formula	symmetry	system	functional	remark	result	experiment
ZrBr₂	-	atomically thin sheet	DFT (PBEsol)	-	hole effective mass (harmonic mean over directions) 0.950 m0	-
tetragonal SrTiO3	I4/mcm	-	r2SCAN meta-GGA	doubtful	hole effective mass (harmonic mean over directions) 1.434 m0	-
Na₂LiS₃	Amm2	-2% biaxial strain in the (001) plane	DFT (PBEsol)	-	hole effective mass (harmonic mean over directions) 0.867 m0; strain energy Es 4.183 meV/atom; average in-plane stress (σxx + σyy)/2 (tensile > 0) -1.599 GPa	-
Cd₂Zn₂S₃Se	P3m1	-	DFT (PBEsol)	-	hole effective mass (harmonic mean over directions) 0.307 m0	-
SnMgO2	-	sheet, +2% biaxial strain in its plane	DFT (PBEsol)	-	hole effective mass (harmonic mean over directions) 1.666 m0	-
P₂SiWO₈	Pm	-	DFT-LDA	-	hole effective mass (harmonic mean over directions) 1.176 m0	-
Ge₃ZrSn₂O₉	P3̄m1	-	DFT (PBE)	-	hole effective mass (harmonic mean over directions) 1.814 m0	-
CdZnGa₄O₈	C2/m	-	PBE+D3(BJ)	doubtful	hole effective mass (harmonic mean over directions) 1.640 m0	-
W2MoO9	Cmmm	-	DFT (PBE)	doubtful	hole effective mass (harmonic mean over directions) 1.857 m0	-
ordered Sn₀.₅Si₀.₅O₂	P2₁	-1% biaxial strain in the (010) plane	DFT (PBEsol)	-	hole effective mass (harmonic mean over directions) 4.629 m0; strain energy Es 0.791 meV/atom; average in-plane stress (σxx + σyy)/2 (tensile > 0) -0.493 GPa	-
ordered W₀.₇₅Mo₀.₂₅O₃	R3̄	-1% biaxial strain in the (11-20) plane	DFT (PBE)	doubtful	hole effective mass (harmonic mean over directions) 1.881 m0	-
Zn₄HfSnO₈	P2/m	-	SCAN	-	hole effective mass (harmonic mean over directions) 1.080 m0	-
ZrSn₃O₈	P2	on the lattice of Sn3GeO8	DFT (PBEsol)	doubtful	hole effective mass (harmonic mean over directions) 2.729 m0	-
3C-SiC	F-43m	-1.5% uniaxial strain along [001], other dimensions held	PBE+D3(BJ)	-	hole effective mass (harmonic mean over directions) 0.497 m0; strain energy Es 3.287 meV/atom; uniaxial stress σ (positive in tension) -5.931 GPa	unstrained SiC (3C, F-43m): hole mass 0.45 m_e
LaYAl₂O₆	I4̄2m	-1.5% biaxial strain in the (001) plane	DFT (PBEsol)	-	hole effective mass (harmonic mean over directions) 0.992 m0; strain energy Es 5.664 meV/atom; average in-plane stress (σxx + σyy)/2 (tensile > 0) -5.705 GPa	-
Na2TaNbO6	R3	-	r2SCAN meta-GGA	doubtful	hole effective mass (harmonic mean over directions) 4.862 m0	-